Simulation summary

| compound | space group | theory | Bader volume averaged over Dy sites [Å3] | Bader volume averaged over Rh sites [Å3] | Bader volume averaged over Ge sites [Å3] |
|---|---|---|---|---|---|
| Dy₃Rh₄Ge₁₃ | Pm3̄n, #223 | r2SCAN meta-GGA | 15.9 | 18.1 | 18.4 |